{"compound": "OH-terminated amorphous SiO2 (4.1 OH nm⁻²)", "system": "reaction Mo(MeCp)(CO)2(NO) → Mo(MeCp)(CO)(NO)* + CO (Mo(MeCp)(CO)2(NO) = dicarbonyl(methylcyclopentadienyl)(nitrosyl)molybdenum), 1.45 nm² supercell, gas pressure 10 Pa", "method": "transition-state theory on rev-vdW-DF2//r²SCAN+rVV10", "remark": "this method missed its lab check on sticking probabilities; a lower path may exist; one patch of a glass that a learned potential made; the slab has a lower form; with estimated vibrations", "log10(r_net / s⁻¹) per site at 150 °C, competing reactions neglected": -13.1, "log10(r_net / s⁻¹) per site at 250 °C, competing reactions neglected": -11.0, "log10(r_net / s⁻¹) per site at 350 °C, competing reactions neglected": -9.6, "log10(r_net / s⁻¹) per site at 450 °C, competing reactions neglected": -8.5}
{"compound": "scission of surface-bound CCH2CH2CCCH2CHC into surface-bound CH2CCCH2CHC and CH2C on Ir(211)", "method": "rev-vdW-DF2", "remark": "not checked against measurements", "reaction energy with each species adsorbed separately [eV]": 0.09}
{"compound": "amorphous InGaZnO4 quenched at 3 K/ps", "system": "O atom (bonded to 1 In, 1 Ga and 1 Zn; 3.81 Å from the defect) at an O vacancy holding two H (charge +2; as one H on metal and a hydroxyl; the missing O was bonded to 2 In, 1 Ga and 1 Zn; nearest metals Ga at 1.9 Å, Zn at 2.1 Å, In at 2.3 Å, In at 2.5 Å and Zn at 3.3 Å)", "method": "LAK on r²SCAN geometries", "remark": "such values missed their lab check; a learned potential made the glass", "¹⁷O QCC (C_Q) [MHz]": -2.93}
{"compound": "OH-terminated amorphous HfO2 (6.7 OH nm⁻²)", "system": "reaction Hf(NMe2)4 → HfC8H24N4(H)* (in which the surface's O-H bond parts, with what it took from the surface in brackets; Hf(NMe2)4 = tetrakis(dimethylamido)hafnium) at a full inhibitor layer of hexamethyldisilazane (bound by SiMe3(NHSiMe3) + H* → SiC3H9* + SiC3H11N; 2.5 per nm²), less one molecule per cell,, A = 1.19 nm² per cell", "method": "ωB97M-V//r²SCAN+rVV10", "remark": "not checked against measurements; one patch of a glass that a learned potential made", "transition-state energy relative to the separated reactants [eV]": -0.91, "activation barrier from the adsorbed state [eV]": 0.23, "ΔETS, inhibited minus uninhibited surface, each at its best site [eV]": 1.74}
{"compound": "amorphous oxide with a metal composition of In:Ga:Zn = 3:2:1", "system": "24 Ga atoms, no defects, quench #2", "method": "r²SCAN", "remark": "not checked against measurements; a learned potential made the glass", "average initial-state Ga 1s binding energy shift of the 16 atoms coordinated by 4 O, relative to the average over all Ga atoms [eV]": 0.06, "average initial-state Ga 1s binding energy shift of the 6 atoms coordinated by 5 O, relative to the average over all Ga atoms [eV]": -0.04}
{"compound": "the gas-phase dissociative ionization e⁻ + SnF3Cl → SnF2Cl⁺ + F + 2 e⁻", "method": "B2GP-PLYP-D3(BJ)//ωB97X-D3(BJ)", "remark": "not checked against measurements", "Eth (thermochemical, 0 K) [eV]": 14.07}
{"compound": "conversion of adsorbed CH2CH and adsorbed oxygen into adsorbed C2H2 and adsorbed OH on Mo(111)", "method": "r²SCAN+rVV10//rev-vdW-DF2", "remark": "the same calculation in rev-vdW-DF2 missed its lab check", "activation barrier with respect to the separately adsorbed reactants [eV]": 1.10}
{"compound": "AlSb", "space_group": "F-43m", "system": "Te on Sb's site, charge +1, no free-carrier scattering, 1e20 defects/cm³", "method": "PBEsol (partly with r²SCAN force constants) + T-matrix and Boltzmann transport", "remark": "the same calculation in r2SCAN missed its lab check on dopants that give free carriers; the defect's scattering is probably a little low", "average phonon-defect scattering rate at 0.5 THz [ns⁻¹]": 0.0024, "average phonon-defect scattering rate at 1 THz [ns⁻¹]": 0.057, "average phonon-defect scattering rate at 1.5 THz [ns⁻¹]": 1.5, "average phonon-defect scattering rate at 2 THz [ns⁻¹]": 6.7, "average phonon-defect scattering rate at 3 THz [ns⁻¹]": 3.1}
{"compound": "a-In-Zn-O (cation ratio In:Zn = 1:3)", "system": "O atom (bonded to 1 In and 3 Zn; 3.33 Å from the defect) at an O vacancy holding two H (charge +2; as one H on metal and a hydroxyl; the missing O was bonded to 2 In and 2 Zn; nearest metals Zn at 1.8 Å, Zn at 2.3 Å, In at 2.5 Å, In at 2.6 Å and Zn at 2.8 Å)", "method": "HSE06 on r²SCAN geometries", "remark": "such values missed their lab check; a learned potential made the glass", "¹⁷O QCC (C_Q) [MHz]": -2.65}
{"compound": "bare rutile SnO2(110)", "system": "ordered monolayer of the phosphonic acid C18H39O3P (R-PO(OH)2 → RPO3H* + H*, R = octadecyl, H* on a surface anion), 2-molecule cell, 4.66 molecules/nm²", "method": "BEEF-vdW on rev-vdW-DF2 geometries", "remark": "not checked against measurements; sensitive to the slab's thickness; not every molecule is bonded to the surface; protons moved, so the layer isn't quite the equation's product", "reaction energy per molecule relative to the uncoated surface and gas-phase molecules (negative = favorable) [eV]": -3.07}
{"compound": "amorphous oxide with a metal composition of In:Ga:Zn = 1:1:4", "system": "O atom (bonded to 1 Ga and 3 Zn; 2.59 Å from the defect) at interstitial H (charge +1; as a hydroxyl; nearest metals Zn at 2.3 Å, Zn at 2.4 Å, Zn at 2.4 Å, Zn at 2.6 Å and Zn at 2.7 Å)", "method": "HSE06 on r²SCAN geometries", "remark": "such values missed their lab check; a learned potential made the glass; includes a lasting rearrangement of the glass", "¹⁷O QCC (C_Q) [MHz]": 2.47}
{"compound": "O on B's site in free-standing monolayer h-BN", "method": "dielectric-dependent range-separated hybrid r²SCAN", "equilibrium charge state at midgap [e]": 0.00, "most positive stable charge state [e]": 1, "minimum stable defect charge q_min [e]": -1}
{"compound": "Nb", "space_group": "Im-3m, No. 229", "system": "Os_Nb at the (112) CTB, after a lateral shift from the ideal structure", "method": "PBEsol on r²SCAN geometries", "remark": "not checked against measurements", "E_seg at the site nearest the fault plane, negative for binding [eV]": 0.242, "segregation energy at the lowest-energy site near the fault (negative = bound) [eV]": 0.100}
{"compound": "gaseous S(OH)(OEt)", "system": "name: ethoxo(hydroxo)sulfur", "method": "binary-encounter-Bethe (BEB) theory on Hartree-Fock orbitals with an ωB97M-V threshold", "remark": "not checked against measurements", "total electron-impact ionization cross section Q_ion(70 eV) [Å²]": 11.5, "total electron-impact ionization cross section Q_ion(100 eV) [Å²]": 11.4, "total electron-impact ionization cross section Q_ion(200 eV) [Å²]": 9.33, "total electron-impact ionization cross section Q_ion(500 eV) [Å²]": 5.60, "total electron-impact ionization cross section Q_ion(1000 eV) [Å²]": 3.43}
{"compound": "rs-GaN with 50 cation% Sc", "system": "σ = 0, single SQS configuration, Ga24Sc24N48", "method": "DFT-LDA", "remark": "the same calculation in r2SCAN+rVV10 missed its lab check", "E − Ewz [meV per formula unit]": 68.1}
{"compound": "Ti2N", "space_group": "P42/mnm", "system": "C trapped at a vacancy of Ti, C next to 6 Ti and 1 N, including the vacancy's formation, C taken from diamond, removed Ti referred to the pure element", "method": "PBEsol on rescaled r²SCAN geometries", "remark": "not checked against measurements", "energy of solution ΔE_sol (ZPE not included) [eV]": 3.42}
{"compound": "AlCl3 on GaN(0001) with 75% of top Ga sites capped by OH and 25% by H2O", "system": "associative (non-dissociative) adsorption at 0.95 nm⁻²", "method": "r²SCAN+rVV10", "remark": "the slab has an unscreened polarization field; the surface is metastable, as it has a lower form; a bond of the surface opens", "minimum Al-O distance between adsorbate Al and surface O [Å]": 1.93, "shortest O-H···Cl hydrogen bond length, from surface H to acceptor Cl [Å]": 1.91, "largest change in Al–Cl bond distance upon adsorption [Å]": 0.239}
{"compound": "Al(CH3)2Cl adsorbed on Al-terminated θ-CuAl2(001) precovered with 2.2 acac per nm²", "system": "1.83 nm² cell, acac: acetylacetonate", "method": "optB88-vdW//rev-vdW-DF2", "remark": "the same calculation in rev-vdW-DF2 missed its lab check on clean surfaces; the surface itself rearranges; the layer has a lower arrangement that the search missed", "ΔE_ads (negative for stable adsorption) [eV]": -1.79}
{"compound": "Cu2O(100) with 5.6 bridging OH/nm² (model of native copper oxide)", "system": "tricarbonyl(trimethylenemethane)ruthenium adsorbed on a full inhibitor layer of bis(dimethylamino)dimethylsilane (bound by SiMe2(NMe2)2 + H* → SiC4H12N* + C2H7N; 1.4 per nm²), less one molecule per cell,, 1.43 nm² supercell, gas pressure 10 Pa", "method": "transition-state theory on optB88-vdW//r²SCAN+rVV10", "remark": "not checked against measurements; with estimated vibrations", "base-10 logarithm of the equilibrium fractional coverage of the intact adsorbate at 250 °C, without reactions": -6.6}
{"compound": "Ga2O3 in the amorphous phase", "system": "Ga atom (bonded to 5 O; 2.44 Å from the defect) at interstitial H (charge -1; as H on metal; nearest metals Ga at 1.6 Å, Ga at 2.4 Å, Ga at 2.6 Å, Ga at 2.9 Å and Ga at 2.9 Å)", "method": "r²SCAN", "remark": "not checked against measurements; a learned potential made the glass; the structure isn't a minimum in HSE06; usually not the lowest form at this charge; without the cell's charged background, about 0.2 eV higher per unit of positive charge; with the core hole its sign may differ", "ΔEB(Ga 1s, initial state) with respect to the pristine-film Ga average [eV]": -0.18, "Ga 1s BE shift (initial state only, same atom, defective minus pristine) [eV]": 0.06}
{"compound": "one potassium atom on free-standing monolayer 1H-TaS2 with one tantalum vacancy", "method": "RPBE on rev-vdW-DF2 geometries", "remark": "not checked against measurements", "activation energy for penetration of the sheet from the site where it lands [eV]": 2.48, "activation energy for penetration of the sheet from its lowest-energy site [eV]": 2.60}
{"compound": "gas-phase reaction [Lu(OtBu)3]2 → 2 Lu(OtBu)3", "method": "a collision-limit estimate on PBE0-D3(BJ)", "remark": "not checked against measurements", "upper-bound log10 k(p→∞) at 200 °C, with k in s⁻¹": -12.1, "upper-bound log10 k(p→∞) at 300 °C, with k in s⁻¹": -5.8, "upper-bound log10 k(p→∞) at 400 °C, with k in s⁻¹": -1.4}
{"compound": "m-ZrO2", "system": "substitutional C on the O site, charge -1, spin 1/2, on the O site with 4 Zr at a mean 2.21 Å, about C1 symmetry, nucleus: Zr with 6 O at 2.07 to 2.32 Å and 1 C at 2.19 Å, 2.19 Å from the atom with the most spin", "method": "HSE", "remark": "this charge is never the stable one", "f-orbital spin population in the atom's PAW sphere [electrons]": 0.001}
{"compound": "two-atom system of uncharged Se and Te in free space", "system": "lowest potential curve found, separated-atom asymptote set to zero", "method": "scalar-relativistic LDA", "remark": "not checked against measurements", "interatomic potential energy U(r) at r = 0.7 Å [eV]": 865.6, "interatomic potential energy U(r) at r = 0.8 Å [eV]": 525.3, "interatomic potential energy U(r) at r = 0.9 Å [eV]": 321.7, "interatomic potential energy U(r) at r = 1 Å [eV]": 202.7, "interatomic potential energy U(r) at r = 1.1 Å [eV]": 131.3, "interatomic potential energy U(r) at r = 1.2 Å [eV]": 86.36}
{"compound": "SiH2Cl2 adsorbed on hydroxylated wurtzite ZnO(0001), with 5.6 bridging OH per nm²", "system": "coverage 0.92 per nm², intact", "method": "r²SCAN+rVV10", "remark": "the slab has an unscreened polarization field; at best metastable, as a reacted form is lower in r2SCAN+rVV10; a bond of the surface opens", "deformation energy of the substrate [eV]": 1.37, "adsorbate deformation energy [eV]": 1.75, "interaction energy of the deformed adsorbate and surface [eV]": -4.84, "change in nonlocal dispersion energy on adsorption [eV]": -0.31, "zero-point energy change upon adsorption (ΔZPE) [eV]": 0.03, "top harmonic vibrational wavenumber of the adsorbate [cm^-1]": 2238}
{"compound": "RuO2 adsorbed on Ru(0001) precovered with 15.7 Si per nm²", "system": "1.02 nm² cell", "method": "r²SCAN+rVV10//rev-vdW-DF2", "remark": "the same calculation in rev-vdW-DF2 missed its lab check on clean surfaces; the layer is metastable", "ΔE_ads (negative for stable adsorption) [eV]": -7.38, "change in adsorbate binding energy from the clean surface (positive = weakened, negative = strengthened) [eV]": -1.87}
{"compound": "clean Ge(001)-(2×1) surface", "system": "band of the antisymmetric Si-H stretch of SiH2 bonded to Ge and Si (one mode per cell) at the reacting site after the step Si2H6(g) → Si2H5* + H* (at neighbouring atoms of two dimers in one row (bare Ge and bare Ge)), in-plane cell area of 2.6 nm²", "method": "rev-vdW-DF2", "remark": "not checked against measurements; the product may have lower forms", "infrared intensity per cell for polarization perpendicular to the surface [km/mol]": 0.2}
{"compound": "NO adsorbed on the clean Ti(0001) surface", "system": "associative (non-dissociative) adsorption at 0.84 nm⁻²", "method": "r²SCAN+rVV10", "remark": "this method missed its lab check; the slab's magnetism is unchecked; the slab's magnetism is probably much exaggerated; at best metastable, as a reacted form is lower in r2SCAN+rVV10", "binding energy to the surface (negative if bound) [eV]": -5.86}
{"compound": "Al2O3", "system": "oxygen recoil atom, corundum phase, 190 atoms, 0 K, one run, recoil atom 4-fold coordinated by Al, initial kinetic energy 35.7 eV, directed ≈3° from antiparallel to the vector to one coordinating atom, 45° from the vector to another and 60° from the c direction, along a line passing 1.0 Å from the O atom 4.5 Å in front", "method": "r²SCAN molecular dynamics", "PKA kinetic energy at t = 28.14 fs [eV]": 6.71, "PKA kinetic energy at t = 41.01 fs [eV]": 2.35, "PKA kinetic energy at t = 62.95 fs [eV]": 1.20, "PKA kinetic energy at t = 92.64 fs [eV]": 0.40, "PKA kinetic energy at t = 140.79 fs [eV]": 0.62, "PKA kinetic energy at t = 208.53 fs [eV]": 0.03}
{"compound": "F/H-terminated AlN(10-10) (one F per surface Al, one H per surface N)", "system": "etch step *AlF + *NH + HCl(g) → *AlF-Cl + *NH-H (HCl splitting its H-Cl bond over AlF and NH), simulation cell of 0.93 nm²", "method": "rev-vdW-DF2//r²SCAN+rVV10", "remark": "not checked against measurements", "initial-state adsorption energy Ead (negative for binding) [eV]": -0.37, "product energy relative to the separated reactants [eV]": 1.64}
{"compound": "a-Si2N2O (1.7 NH2 nm⁻², 3.4 OH nm⁻², 3.4 NH nm⁻²)", "system": "etch step (*NH)2(*O)Si(OH) + HF(g) + H2O(g) → (*NH)(*O)SiF(OH) + *NH2 + H2O(g) (HF breaking the Si-N back bond, with H2O as the proton's relay), reacting Si: initial d(Si-O) = 1.62, 1.66 Å, d(Si-N) = 1.70, 1.73 Å, 1.73 Å bond broken, 1.18 nm² supercell", "method": "HSE06-D3(BJ)//r²SCAN+rVV10", "remark": "not checked against measurements; one patch of a glass that a learned potential made; one site of one small amorphous model; the surface is metastable, as it has a lower form", "coadsorption energy E_coads of both reactant molecules (negative = bound) [eV]": -1.33, "E(separated products) − E(separated reactants) at the best site found [eV]": -1.10}
{"compound": "amorphous Si3N4 with 4.3 F and 4.3 NH per nm²", "system": "band of the N-H stretch of weakly hydrogen-bonded NH bonded to two Si (one mode per cell), in-plane cell area of 1.2 nm²", "method": "GGA-PBEsol", "remark": "such values missed their lab check in r2SCAN+rVV10; one small patch, and a learned potential made the glass", "wave number (harmonic) [cm^-1]": 3455}